Formula & Case & Theory & Remark & Result \\
\hline
otherwise H-saturated Si(110) & reaction AsH2C(CH3)3(g) → AsHC(CH3)3* + H* (dissociative adsorption) at two bonded surface atoms (bare Si and bare Si), 1.25 nm² surface cell & HSE06-D3(BJ)//r2SCAN+rVV10 & r2SCAN+rVV10 missed its lab check on barriers & activation barrier (from the adsorbed state) 0.64 eV; transition-state energy (relative to the separated reactants) -0.85 eV; reverse barrier 1.58 eV \\
otherwise clean Si(001)-(2×1) surface & reaction H* + H* → H2(g) (recombinative desorption) at facing atoms of two dimer rows (Si-H and Ge-H), 2.36 nm² surface cell & RPBE//r2SCAN+rVV10 & r2SCAN+rVV10 missed its lab check on barriers; a bare dimer is flat rather than buckled in some state; a spin crossing wasn't calculated; a state with two lone dangling bonds may have a lower, spin-polarized form & activation barrier 2.03 eV \\